formula	space group	system	functional	result
K2AgNbO4	#82	at the lattice parameters of K2NaNbO4	PBEsol	mean distance to the nearest neighbour 2.112 Å; mean distance from the Ag site to its 4 nearest neighbours 2.305 Å
Sr2CdTeO6	#225	at the lattice parameters of Ba2CdTeO6	HSE06	mean distance to the nearest neighbour 2.163 Å; mean distance from the Sr site to its 12 nearest neighbours 2.963 Å
CaMgAsI	#166	at the lattice parameters of CaMgSbI	HSE06+D3	mean distance to the nearest neighbour 2.916 Å; mean distance from the As site to its 7 nearest neighbours 2.930 Å
ordered In0.6Al0.4P0.6Sb0.4	#160	+2.25% shear, axes [11-20] and [0001]	r2SCAN	mean distance to the nearest neighbour 2.535 Å; shortest distance from Sb to its first shell of neighbours 2.623 Å; longest distance from Sb to its first shell of neighbours 2.815 Å
ordered Cd0.5Mg0.5S	#31	+2.4% axial strain along [001] at fixed cross-section	r2SCAN	mean distance to the nearest neighbour 2.491 Å; shortest distance from S to its first shell of neighbours 2.466 Å; longest distance from S to its first shell of neighbours 2.568 Å
AgSn2	#140	at the lattice parameters of AgIn2	PBEsol	mean distance to the nearest neighbour 2.890 Å; mean distance from the Sn site to its 15 nearest neighbours 3.339 Å
KLi2Sb	#59	at the lattice parameters of KLi2As	PBEsol	mean distance to the nearest neighbour 2.838 Å; mean distance from the Sb site to its 6 nearest neighbours 2.672 Å
ordered Sn0.125Si0.875	#121	(001) biaxial strain, ε_∥ = -3%, ε_⊥ = 0	r2SCAN	mean distance to the nearest neighbour 2.336 Å; shortest distance from Sn to its first shell of neighbours 2.513 Å; longest distance from Sn to its first shell of neighbours 2.513 Å
ordered Cu2ZnSiSe2.5S1.5	#1	+6.75% shear, axes [001] and [100]	r2SCAN	mean distance to the nearest neighbour 2.251 Å; shortest distance from Cu to its first shell of neighbours 2.254 Å; longest distance from Cu to its first shell of neighbours 2.447 Å
MgHfPtZn	#216	(001) biaxial strain, ε_∥ = +1.5%, ε_⊥ = 0	r2SCAN	mean distance to the nearest neighbour 2.827 Å; shortest distance from Hf to its first shell of neighbours 2.827 Å; longest distance from Hf to its first shell of neighbours 2.827 Å
InGa3AsBi3	#38	(001) biaxial strain, ε_∥ = +1%, ε_⊥ = 0	r2SCAN	mean distance to the nearest neighbour 2.647 Å; shortest distance from Ga to its first shell of neighbours 2.524 Å; longest distance from Ga to its first shell of neighbours 2.808 Å
CaAu2AgZn2	#164	(0001) biaxial strain, ε_∥ = -3%, ε_⊥ = 0	r2SCAN	mean distance to the nearest neighbour 2.656 Å; shortest distance from Ag to its first shell of neighbours 2.797 Å; longest distance from Ag to its first shell of neighbours 3.324 Å
Nb3Au	#223	(110) biaxial strain, ε_∥ = +1%, ε_⊥ = 0	r2SCAN	mean distance to the nearest neighbour 2.699 Å; shortest distance from Nb to its first shell of neighbours 2.617 Å; longest distance from Nb to its first shell of neighbours 3.229 Å
HfS2	#87	at the lattice parameters of TiS2	r2SCAN	mean distance to the nearest neighbour 2.452 Å; mean distance from the Hf site to its 6 nearest neighbours 2.473 Å
TaPd3	#139	at the lattice parameters of TaNi3	r2SCAN	mean distance to the nearest neighbour 2.544 Å; mean distance from the Pd site to its 12 nearest neighbours 2.571 Å
CaPtH2	#166	-	HSE06	mean distance to the nearest neighbour 1.820 Å; lattice constant a 4.029 Å; lattice constant c 12.43 Å; mean distance from the Ca site to its 6 nearest neighbours 2.366 Å
Al3P2As	#44	(001) biaxial strain, ε_∥ = +1.6%, ε_⊥ = 0	r2SCAN	mean distance to the nearest neighbour 2.407 Å; shortest distance from Al to its first shell of neighbours 2.395 Å; longest distance from Al to its first shell of neighbours 2.479 Å
Hg3Zn4Se7	#146	at the lattice parameters of Cd3Zn4Se7	HSE06	mean distance to the nearest neighbour 2.506 Å; mean distance from the Hg site to its 4 nearest neighbours 2.655 Å
wurtzite ZnO	P63mc	+3% shear strain between [0001] and [11-20]	r2SCAN	mean distance to the nearest neighbour 1.975 Å; shortest distance from Zn to its first shell of neighbours 1.975 Å; longest distance from Zn to its first shell of neighbours 1.980 Å
ScTaO4	#109	at the lattice parameters of IrTaO4	r2SCAN	mean distance to the nearest neighbour 1.962 Å; mean distance from the Sc site to its 6 nearest neighbours 2.058 Å
Ag2WS4	#121	at the lattice parameters of Ag2WSe4	r²SCAN+rVV10	mean distance to the nearest neighbour 2.326 Å; mean distance from the S site to its 3 nearest neighbours 2.443 Å
AlScIrPt	#216	at the lattice parameters of MgScIrPt	r2SCAN	mean distance to the nearest neighbour 2.751 Å; mean distance from the Al site to its 8 nearest neighbours 2.751 Å
cassiterite (SnO2)	-	+1.2% shear, axes [001] and [110]	HSE06	mean distance to the nearest neighbour 2.056 Å; shortest distance from Sn to its first shell of neighbours 2.053 Å; longest distance from Sn to its first shell of neighbours 2.067 Å
Ti3AuN	#221	(001) biaxial strain, ε_∥ = +3%, ε_⊥ = 0	r2SCAN	mean distance to the nearest neighbour 2.262 Å; shortest distance from N to its first shell of neighbours 2.058 Å; longest distance from N to its first shell of neighbours 2.120 Å
CdZn4Se4Te	Cm	on the lattice of MgZn4Se4Te	r2SCAN	mean distance to the nearest neighbour 2.475 Å; mean distance from the Cd site to its 4 nearest neighbours 2.631 Å
Sr6S5	C2/m	on the lattice of Ca6S5	r2SCAN	mean distance to the nearest neighbour 2.840 Å; mean distance from the Sr site to its 5 nearest neighbours 2.854 Å
Zr2AgIn	#65	at the lattice parameters of Zr2ZnIn	r2SCAN	mean distance to the nearest neighbour 3.038 Å; mean distance from the Ag site to its 12 nearest neighbours 3.062 Å
Sr2OPo	#129	+3% shear, axes [001] and [110]	r2SCAN	mean distance to the nearest neighbour 2.669 Å; shortest distance from Po to its first shell of neighbours 3.420 Å; longest distance from Po to its first shell of neighbours 4.105 Å
Sr2BiNbO6	C2/m	on the lattice of Ba2BiNbO6	HSE06	mean distance to the nearest neighbour 2.162 Å; mean distance from the Sr site to its 5 nearest neighbours 2.632 Å
Mo2CoP	#38	at the lattice parameters of Ta2CoP	PBEsol	mean distance to the nearest neighbour 2.362 Å; mean distance from the Mo site to its first shell of neighbours 2.705 Å
TiTe	#109	at the lattice parameters of HfTe	r2SCAN	mean distance to the nearest neighbour 2.886 Å; mean distance from the Ti site to its 6 nearest neighbours 2.892 Å
ordered In2SnTe0.5S0.5	#82	at the lattice parameters of Ga4Sn2TeS	r2SCAN	mean distance to the nearest neighbour 2.546 Å; mean distance from the In site to its 4 nearest neighbours 2.614 Å